Th3Al2 (P4/mbm, no. 127), +3% (001) biaxial strain by r2SCAN -> lowest optical phonon frequency at Γ (imaginary shown as negative) 35.13 1/cm
L21 MnNi2Si by PBEsol -> lowest optical phonon frequency at Γ (imaginary shown as negative) 142.1 1/cm
CuCo (R-3m, no. 166) by MACE-MPA-0 (machine-learned potential) -> lowest optical phonon frequency at Γ (imaginary shown as negative) 119.5 1/cm
PbSi4 (I-4m2, no. 119) by MACE-MPA-0 (machine-learned potential) -> lowest optical phonon frequency at Γ (imaginary shown as negative) 40.48 1/cm
TaPO (C2/m, no. 12) by SevenNet-l3i5 (machine-learned potential) -> lowest optical phonon frequency at Γ (imaginary shown as negative) 38.31 1/cm
VFe3N (Pm-3m, no. 221) by MACE-MPA-0 (machine-learned potential) -> lowest optical phonon frequency at Γ (imaginary shown as negative) 85.82 1/cm
CoNiCu2 (Imm2) by EAM (force field) -> lowest optical phonon frequency at Γ (imaginary shown as negative) 118.1 1/cm
rutile TiO2, +1% (001) biaxial strain by LDA -> lowest optical phonon frequency at Γ (imaginary shown as negative) 89.76 1/cm
BiSbSeTe2, two-dimensional crystal, +1.5% in-plane biaxial strain by PBEsol -> lowest optical phonon frequency at Γ (imaginary shown as negative) 42.29 1/cm
PtPdMg2 (C2/m, no. 12) by PET-OMAD-S (machine-learned potential) -> lowest optical phonon frequency at Γ (imaginary shown as negative) 88.34 1/cm
ScAl2BAs4 (P3m1, no. 156) by PET-MAD-S 1.6 (machine-learned potential) -> lowest optical phonon frequency at Γ (imaginary shown as negative) 11.07 1/cm
R8 Si by r2SCAN -> lowest optical phonon frequency at Γ (imaginary shown as negative) 152.2 1/cm
Pb2SnTiO6 (Pmm2) by r2SCAN -> lowest optical phonon frequency at Γ (imaginary shown as negative) -37.16 1/cm
ordered Hf0.5Ti0.5O2 (I-4m2, no. 119) by PBE+U -> lowest optical phonon frequency at Γ (imaginary shown as negative) -100.4 1/cm
GaAl2As3 (P3m1, no. 156), (0001) biaxial strain, ε∥ = +2.4%, ε⊥ = 0 by PET-MAD-S 1.6+D3(BJ) (machine-learned potential) -> lowest optical phonon frequency at Γ (imaginary shown as negative) 63.79 1/cm
SnPbSSe (P3m1, no. 156) by rev-vdW-DF2 -> lowest optical phonon frequency at Γ (imaginary shown as negative) 34.88 1/cm
TiTe2 (Fd-3m, no. 227), with the lattice vectors of SnTe2 by PBEsol -> lowest optical phonon frequency at Γ (imaginary shown as negative) 61.93 1/cm
InGa3Al2P6 (P3m1) by GFN1-xTB (tight binding) -> lowest optical phonon frequency at Γ (imaginary shown as negative) 38.05 1/cm
BiSbTe3, two-dimensional crystal, +4.5% in-plane biaxial strain by SevenNet-0 (machine-learned potential) -> lowest optical phonon frequency at Γ (imaginary shown as negative) 28.73 1/cm
NiAs-type MnSe, (0001) biaxial strain, ε∥ = +2%, ε⊥ = 0 by PBE -> lowest optical phonon frequency at Γ (imaginary shown as negative) 69.56 1/cm
Os2MgZn4Ga (R-3m, no. 166) by PET-OMAD-S (machine-learned potential) -> lowest optical phonon frequency at Γ (imaginary shown as negative) 46.27 1/cm
InSe, sheet, +1% biaxial strain in its plane by PBE -> lowest optical phonon frequency at Γ (imaginary shown as negative) 37.91 1/cm
Pb3Si (P3m1) by PET-OMat-S (machine-learned potential) (remark: doubtful: it relaxed to a cell whose proportions differ from the given one's by over 8%) -> lowest optical phonon frequency at Γ (imaginary shown as negative) 13.77 1/cm
Ga2AsBi (P-4m2, no. 115), (110) biaxial strain, ε∥ = -2.25%, ε⊥ = 0 by AM05 -> lowest optical phonon frequency at Γ (imaginary shown as negative) 40.05 1/cm
Al2NP (P-4m2, no. 115), +2.4% (110) biaxial strain by PET-OMAD-S (machine-learned potential) -> lowest optical phonon frequency at Γ (imaginary shown as negative) 197.4 1/cm
rutile-type IrO2, uniaxial [001] strain of -2% by LDA -> lowest optical phonon frequency at Γ (imaginary shown as negative) 156.1 1/cm
chalcopyrite CuGaSe2 (I-42d) by SevenNet-0 (machine-learned potential) -> lowest optical phonon frequency at Γ (imaginary shown as negative) 52.31 1/cm
ordered Mg0.5Zn0.5O (R3m, no. 160), -0.75% (10-10) biaxial strain by rigid-ion Morse (force field) -> lowest optical phonon frequency at Γ (imaginary shown as negative) 108.5 1/cm
CuGaSSe, two-dimensional crystal by PBE -> lowest optical phonon frequency at Γ (imaginary shown as negative) -32.51 1/cm
NbW2 (I4/mmm, no. 139), +1.6% (001) biaxial strain by PET-MAD-S 1.6 (machine-learned potential) -> lowest optical phonon frequency at Γ (imaginary shown as negative) 133.1 1/cm
L12 NiAu3 (Pm-3m) by EAM (force field) -> lowest optical phonon frequency at Γ (imaginary shown as negative) 82.92 1/cm
wurtzite SiC by GFN1-xTB (tight binding) -> lowest optical phonon frequency at Γ (imaginary shown as negative) 232.7 1/cm